DFT results

PBEsol on HSE06 geometries predicts that a Zr_Al-Mg_Al pair in AlN (aluminum nitride) (charge -1, spin 1/2, about Cs symmetry, nucleus: Al with 4 N at 1.83 to 1.90 Å, 3.13 Å from the atom with the most spin, mean of 2 alike) has an e²qQ/h of ²⁷Al of 3.49 MHz and a net spin within the atom's Voronoi cell of 0.009 electrons.

DD-PBE0 on HSE06 geometries predicts that Ta_Al in corundum (aluminium oxide) (charge -1, spin 3/2, about C3 symmetry, nucleus: Al with 6 O at 1.81 to 1.98 Å, 3.55 Å from the atom with the most spin, mean of 3 alike) has an e²qQ/h of ²⁷Al of -4.47 MHz and a net spin within the atom's Voronoi cell of 0.005 electrons.